Calculated properties

According to r2SCAN with the gap of HSE06, with independent particles, CsCdP (No. 129) has a n_max at 1550 nm of 2.89.
According to r2SCAN with the gap of HSE06, with independent particles, stannite Cu2ZnSiTe4 has a n_max at 1550 nm of 3.33.
According to r2SCAN+rVV10 with the gap of HSE06, with independent particles, AgCd2GaS4 (No. 31) has a n_max at 1550 nm of 2.37.
At the r2SCAN+rVV10 with the gap of HSE06, with independent particles level, SbSeS5 (No. 1) shows a n_max at 1550 nm of 2.62.
At the r2SCAN with the gap of HSE06, with independent particles level, Al2SiS (No. 122) shows a n_max at 1550 nm of 3.01.
At the r2SCAN+rVV10 with the gap of HSE06, with independent particles level, chalcopyrite ZnSiAs2 (I-42d) shows a n_max at 1550 nm of 3.29.
According to r2SCAN+rVV10 with the gap of HSE06, with independent particles, B4 MgSe has a n_max at 1550 nm of 2.11.
According to r2SCAN with the gap of HSE06, with independent particles, ordered Ga0.5Al0.5Sb (No. 160) has a n_max at 1550 nm of 3.54.
According to r2SCAN with the gap of HSE06, with independent particles, zinc blende Ge0.5Si0.5 has a n_max at 1550 nm of 3.52.
According to r2SCAN with the gap of HSE06, with independent particles, wurtzite-kesterite Ag2ZnSiS4 has a n_max at 1550 nm of 2.40.
According to r2SCAN+rVV10 with the gap of HSE06, with independent particles, ScIn3S6 (No. 141) has a n_max at 1550 nm of 2.55.
According to r2SCAN with the gap of HSE06, with independent particles, Th2AsON (P3m1) has a n_max at 1550 nm of 3.00.
At the r2SCAN with the gap of HSE06, with independent particles level, Cu2ZnSiS4 (Pmn21) shows a n_max at 1550 nm of 2.54.
At the r2SCAN with the gap of HSE06, with independent particles level, La3InTe6 (Cmc21) shows a n_max at 1550 nm of 2.96.
At the r2SCAN with the gap of HSE06, with independent particles level, SiC4N4H10 (No. 15) shows a n_max at 1550 nm of 1.78.
According to r2SCAN with the gap of HSE06, with independent particles, AgZn2InS4 (I-42m) has a n_max at 1550 nm of 2.41.
At the r2SCAN with the gap of HSE06, with independent particles level, kesterite-type Ag2ZnGeS4 shows a n_max at 1550 nm of 2.51.
At the r2SCAN+rVV10 with the gap of HSE06, with independent particles level, Ag2HgSiSe3S (No. 8) shows a n_max at 1550 nm of 2.92.
At the r2SCAN+rVV10 with the gap of HSE06, with independent particles level, CuGa2AsTe2 (No. 119) shows a n_max at 1550 nm of 3.48.
According to r2SCAN with the gap of HSE06, with independent particles, InGa2N3 (No. 36) has a n_max at 1550 nm of 2.38.
According to r2SCAN with the gap of HSE06, with independent particles, ordered CdTe0.125Se0.875 (No. 216) has a n_max at 1550 nm of 2.56.
At the r2SCAN with the gap of HSE06, with independent particles level, Zn3BeS4 (No. 160) shows a n_max at 1550 nm of 2.29.
At the r2SCAN with the gap of HSE06, with independent particles level, InGeSe3 (No. 162) shows a n_max at 1550 nm of 2.87.
At the r2SCAN with the gap of HSE06, with independent particles level, AgZn2GaSe4 (I-42m) shows a n_max at 1550 nm of 2.60.